DFT results

| compound | symmetry | case | method | remark | result |
|---|---|---|---|---|---|
| GaSb | F-43m | in tension along [221], other stresses relaxed | r2SCAN | - | true stress σ at a tensile strain of 1% 0.93 GPa; true stress σ at a tensile strain of 2.5% 2.28 GPa; true stress σ at a tensile strain of 5% 4.32 GPa; true stress σ at a tensile strain of 7.5% 6.02 GPa; true stress σ at a tensile strain of 10% 7.40 GPa; true stress σ at a tensile strain of 12.5% 8.51 GPa |
| InP | F-43m, cubic | ordered S-for-P substitution (1 per 8 P sites), electrically neutral F-43m cell of In8P7S, tensile test along [111], fully relaxed apart from the imposed strain | RPBE | - | true stress σ at a tensile strain of 1% 0.68 GPa; true stress σ at a tensile strain of 2.5% 1.70 GPa; true stress σ at a tensile strain of 5% 3.46 GPa; true stress σ at a tensile strain of 7.5% 5.10 GPa; true stress σ at a tensile strain of 10% 6.43 GPa; true stress σ at a tensile strain of 11.2% 6.81 GPa |
| TiN | Fm-3m, cubic | ordered P-for-N substitution (1 per 8 N sites), neutral Ti8N7P cell of symmetry Fm-3m, in tension along [100], other stresses relaxed | PBEsol | - | true stress σ at a tensile strain of 15% 31.9 GPa; true stress σ at a tensile strain of 17.5% 31.6 GPa; true stress σ at a tensile strain of 20% 31.0 GPa |
| Mo | Im-3m | ordered alloy with Os on 1 of 16 Mo sites, neutral Mo15Os cell of symmetry Pm-3m, in tension along [100], other stresses relaxed | RPBE | - | true stress σ at a tensile strain of 11.9% 24.1 GPa; true stress σ at a tensile strain of 12.5% 24.0 GPa; true stress σ at a tensile strain of 13.1% 23.6 GPa; true stress σ at a tensile strain of 13.8% 23.0 GPa; true stress σ at a tensile strain of 15% 20.8 GPa |
| Ni3Al | Pm-3m | L12 structure, in tension along [111], other stresses relaxed | PBEsol | - | true stress σ at a tensile strain of 1% 3.50 GPa; true stress σ at a tensile strain of 2.5% 8.29 GPa; true stress σ at a tensile strain of 5% 15.4 GPa; true stress σ at a tensile strain of 7.5% 21.2 GPa; true stress σ at a tensile strain of 10% 25.9 GPa |
| NbC | Fm-3m | in tension along [110], other stresses relaxed | r2SCAN | - | true stress σ at a tensile strain of 1% 4.83 GPa; true stress σ at a tensile strain of 2.5% 11.8 GPa; true stress σ at a tensile strain of 5% 21.7 GPa; true stress σ at a tensile strain of 7.5% 30.0 GPa |
| CoAl | Pm-3m, cubic | under [100] uniaxial tensile stress | PBEsol | past the first instability in r2SCAN | true stress σ at a tensile strain of 57.5% 45.9 GPa; true stress σ at a tensile strain of 60% 46.2 GPa; true stress σ at a tensile strain of 62.5% 46.1 GPa; true stress σ at a tensile strain of 65% 45.9 GPa; true stress σ at a tensile strain of 67.5% 45.4 GPa; true stress σ at a tensile strain of 70% 44.6 GPa |
| PtAl2 | Fm-3m, cubic | fluorite-type structure, uniaxial strain normal to (111), lateral lattice fixed | PBEsol | - | true stress σ at a tensile strain of 1.2% 2.36 GPa; true stress σ at a tensile strain of 3% 5.60 GPa; true stress σ at a tensile strain of 6% 10.4 GPa; true stress σ at a tensile strain of 9% 14.5 GPa; true stress σ at a tensile strain of 12% 17.6 GPa; true stress σ at a tensile strain of 15% 19.9 GPa |
| Y2O3 | Ia-3, cubic | bixbyite, tensile strain along [110] with the remaining stresses zero | PBEsol | - | true stress σ at a tensile strain of 15% 18.3 GPa; true stress σ at a tensile strain of 17.5% 18.6 GPa; true stress σ at a tensile strain of 18.8% 18.4 GPa; true stress σ at a tensile strain of 20% 17.9 GPa |
| Ru | P6_3/mmc, hexagonal | ordered Sn-for-Ru substitution (1 per 16 Ru sites), electrically neutral P-6m2 cell of Ru15Sn, tensile test along [0001], fully relaxed apart from the imposed strain | PBEsol | - | true stress σ at a tensile strain of 1% 4.85 GPa; true stress σ at a tensile strain of 2.5% 11.6 GPa; true stress σ at a tensile strain of 5% 21.3 GPa; true stress σ at a tensile strain of 7.5% 28.9 GPa; true stress σ at a tensile strain of 10% 33.2 GPa; true stress σ at a tensile strain of 12.5% 33.9 GPa |
| AlN | P6_3mc, hexagonal | ordered Bi-for-N substitution (1 per 8 N sites), wurtzite phase, neutral Al8N7Bi cell with P3m1 symmetry, under uniaxial tensile stress in the [0001] direction | PBEsol | - | true stress σ at a tensile strain of 10% 19.9 GPa |
| BAs | F-43m, cubic | under [211] uniaxial tensile stress | RPBE | - | true stress σ at a tensile strain of 15% 26.1 GPa; true stress σ at a tensile strain of 17.5% 25.5 GPa |
| TaAl3 | I4/mmm, tetragonal | D022 structure, uniaxial tension along [001] at a constant hydrostatic pressure of 8 GPa, all other stress components relaxed, stress and strain measured from the hydrostatic state | RPBE | - | true stress σ at a tensile strain of 15% 30.9 GPa |
| HfS2 | P-3m1, trigonal | 1T, tension along [10-10], other stresses relaxed | r2SCAN+rVV10 | - | true stress σ at a tensile strain of 1% 1.44 GPa; true stress σ at a tensile strain of 2.5% 3.51 GPa; true stress σ at a tensile strain of 5% 6.69 GPa; true stress σ at a tensile strain of 7.5% 9.57 GPa; true stress σ at a tensile strain of 10% 12.1 GPa; true stress σ at a tensile strain of 12.5% 14.2 GPa |
| HfSi2 | Cmcm | C49 structure, axes c < a < b, in tension along [100], other stresses relaxed | RPBE | past the first instability in r2SCAN | true stress σ at a tensile strain of 25% 19.4 GPa |
| ZrN | Fm-3m, cubic | under [111] uniaxial tensile stress | PBEsol | - | true stress σ at a tensile strain of 15% 47.4 GPa; true stress σ at a tensile strain of 17.5% 54.6 GPa |